First-principles data

At the r2SCAN level, CeAuSn (P63/mmc) shows a principal EFG component V_zz at the Au site of 34.0 ×10²¹ V/m², an EFG asymmetry parameter η at the Au site of 0.00, an abs(C_Q) for Au of 449 MHz and a highest Au NQR frequency of 225 MHz.

According to r2SCAN, Y2Rh4IrB4 (Fmmm) has a principal EFG component V_zz at the Ir site of 19.1 ×10²¹ V/m², an EFG asymmetry parameter η at the Ir site of 0.59, an abs(C_Q) for Ir of 376 MHz and a highest Ir NQR frequency of 199 MHz.

At the r2SCAN level, Ca8Pt2Au (Cm) shows a principal EFG component V_zz at the Pt site of -14.4 ×10²¹ V/m², an EFG asymmetry parameter η at the Pt site of 0.20, a principal EFG component V_zz at the Au site of -9.15 ×10²¹ V/m², an EFG asymmetry parameter η at the Au site of 0.98, an abs(C_Q) for Au of 121 MHz and a highest Au NQR frequency of 69.5 MHz.

At the r2SCAN level, Cs2IrH4F10 (P2_1/c) shows a principal EFG component V_zz at the Ir site of -40.5 ×10²¹ V/m² and an EFG asymmetry parameter η at the Ir site of 0.27.

At the r2SCAN level, Ni4PtGa3 (Pmma) shows a principal EFG component V_zz at the Pt site of -6.15 ×10²¹ V/m² and an EFG asymmetry parameter η at the Pt site of 0.12.

According to r2SCAN, YOs4P12 (Im-3) has a principal EFG component V_zz at the Os site of 22.1 ×10²¹ V/m², an EFG asymmetry parameter η at the Os site of 0.00, an abs(C_Q) for Os of 459 MHz and a highest Os NQR frequency of 229 MHz.

According to r2SCAN, MgAuZn2 (I-4m2) has a principal EFG component V_zz at the Au site of -4.73 ×10²¹ V/m² and an EFG asymmetry parameter η at the Au site of 0.00.

At the r2SCAN level, Ni5Pt2GaSi2 (P4/mbm) shows a principal EFG component V_zz at the Pt site of -7.35 ×10²¹ V/m² and an EFG asymmetry parameter η at the Pt site of 0.74.

At the r2SCAN level, La8PtZn2 (C2/m) shows a principal EFG component V_zz at the Pt site of -4.91 ×10²¹ V/m² and an EFG asymmetry parameter η at the Pt site of 0.93.

According to r2SCAN, Pt2ZnAl (P4/mmm) has a principal EFG component V_zz at the Pt site of 14.4 ×10²¹ V/m² and an EFG asymmetry parameter η at the Pt site of 0.18.

According to r2SCAN, CaAuF6 (P-1) has a principal EFG component V_zz at the Au site of -17.3 ×10²¹ V/m² and an EFG asymmetry parameter η at the Au site of 0.04.

According to r²SCAN+rVV10, Fr2Au2P2Se6 (C2/m) has a principal EFG component V_zz at the Au site of -49.1 ×10²¹ V/m², an EFG asymmetry parameter η at the Au site of 0.11, an abs(C_Q) for Au of 650 MHz and a highest Au NQR frequency of 326 MHz.

At the r2SCAN level, Y2CoAuAl4 (Amm2) shows a principal EFG component V_zz at the Au site of 15.4 ×10²¹ V/m² and an EFG asymmetry parameter η at the Au site of 0.30.

At the r2SCAN level, Hg3TeO6 (Ia-3) shows a principal EFG component V_zz at the Hg site of -56.1 ×10²¹ V/m², an EFG asymmetry parameter η at the Hg site of 0.08, an abs(C_Q) for Hg of 525 MHz and a highest Hg NQR frequency of 263 MHz.

At the r2SCAN level, La6AgAu (I4/mmm) shows a principal EFG component V_zz at the Ag site of -5.93 ×10²¹ V/m², a principal EFG component V_zz at the Au site of -10.2 ×10²¹ V/m², an EFG asymmetry parameter η at the Au site of 0.00, an abs(C_Q) for Au of 136 MHz and a highest Au NQR frequency of 67.8 MHz.